{"formula": "TiMoCo6", "sg": "P4/mmm, No. 123", "case": "Fe substitutional on Co (next to 8 Co, 2 Mo and 2 Ti), 1 out of 24", "xc": "r²SCAN", "remark": "doubtful: the reference from which the result counts may be unsound", "energy of substitution [eV]": -0.66}
{"formula": "(1 0 0)-oriented rutile-type ruthenium dioxide surface", "case": "6.7 Å thick film", "xc": "GGA-PBEsol", "surface energy per unit area [J/m2]": 1.70}
{"formula": "InNiO3", "sg": "R3c, No. 161", "xc": "r²SCAN", "E_f [eV atom⁻¹]": -1.42}
{"formula": "NbRh3In2", "sg": "P4/mmm", "xc": "TM", "average volume per atom [Å³/atom]": 16.1}
{"formula": "HfTaSnS6", "sg": "P3m1, No. 156", "case": "I substitutional on S (site 3 of 6), 1 out of 24", "xc": "r2SCAN+D3(BJ)", "N(E) within ~0.4 eV of EF [states/eV per atom]": 0.321}
{"formula": "SrMg6Ag2", "sg": "P4/mmm, No. 123", "xc": "OFR2", "N(E) within ~0.4 eV of EF [states/eV per atom]": 0.424}
{"formula": "Zr4NiCu", "sg": "P4/mcc", "case": "(101) surface, 4.0 Å film", "xc": "HISS+SOC", "remark": "doubtful: it includes the strain energy of another functional's geometry", "surface energy per unit area [J/m2]": 1.82}
{"formula": "(0 0 1)-oriented orthorhombic copper germanide surface", "case": "13.5 Å thick film", "xc": "r²SCAN", "⟨dNN⟩ [Å]": 2.542, "height difference between the highest and lowest nuclei in the film [Å]": 11.90, "minimum interatomic distance [Å]": 2.520}
{"formula": "(1 0 0)-oriented GdPtSi surface", "sg": "I41md, No. 109", "case": "8.2 Å thick film", "xc": "SevenNet-l3i5 (machine-learned potential)", "surface energy per unit area [J/m2]": 1.19}
{"formula": "(0 0 1)-oriented Au3Ga2Al surface", "sg": "Pmmn, No. 59", "case": "15.7 Å thick film", "xc": "HSE", "calculated band-gap energy [eV]": 0.00}
{"formula": "ErCoIn5", "sg": "P4/mmm", "xc": "GGA-PBEsol", "remark": "doubtful", "N(E) within ~0.4 eV of EF [states/eV per atom]": 1.212}
{"formula": "CsFeF4", "sg": "Pbcm, No. 57", "case": "Ba substitutional on Cs, 1 out of 4", "xc": "GGA-PBEsol", "remark": "not the ground state", "calculated maximum bandgap in the neighbourhood of the Fermi energy [eV]": 0.496, "calculated energy gap between occupied and unoccupied states [eV]": 0.000}
{"formula": "Si4C3Ge", "sg": "Amm2", "xc": "GGA-PBEsol", "N(E) within ~0.4 eV of EF [states/eV per atom]": 0.113}
{"formula": "Sc3In5", "sg": "Cmmm", "xc": "HSE12s", "N(E) within ~0.4 eV of EF [states/eV per atom]": 0.472}
{"formula": "(11-20)-oriented NaCu4S4 surface", "sg": "P-3m1, No. 164", "case": "3.8 Å thick film", "xc": "GGA-PBEsol", "surface energy per unit area [J/m2]": 0.45}
{"formula": "AgSnGe2Te4", "sg": "P2/m, No. 10", "xc": "r²SCAN", "cell length a [Å]": 7.355, "lattice constant b [Å]": 4.245, "cell parameter along the c axis [Å]": 7.382, "ρ_calc [g/cm3]": 6.737, "⟨dNN⟩ [Å]": 2.976, "avg. distance from Ge to its 6 NNs [Å]": 2.973}